crystal & case & theory & remark & density of states at the Fermi level in cation plane 7 [per eV per cation] & density of states at the Fermi level in cation plane 8 [per eV per cation] \\
\hline
a shorted capacitor of wurtzite Al0.67Sc0.33N (0001) between Mo(110) electrodes & 8 cation planes thick, ordered alloy with zigzag chains of the rarer cation, bcc Mo strained to fit the film, single domain, with 1/3 F added for each outermost cation at its top interface, polarized toward the top interface, planes counted from the interface that the polarization points away from & r²SCAN+rVV10 & not checked against measurements & 0.0058 & 0.033 \\
(001)-oriented polar orthorhombic Hf$_{0.5}$Zr$_{0.5}$O$_2$ (space group Pca2_1) between short-circuited (0001)-oriented ruthenium electrodes & 8 cation planes thick, ordered alloy, hcp Ru strained to fit the film, abrupt single-domain model, polarization counted from cubic fluorite, polarized from bottom to top, with one O moved from the film's outermost layer into the electrode at the top interface, one per 79 Å², neutral cell, planes counted from the interface that the polarization points away from & r²SCAN+rVV10 & not checked against measurements; the electrode is strained by up to 5.9% & 0.0067 & 0.14 \\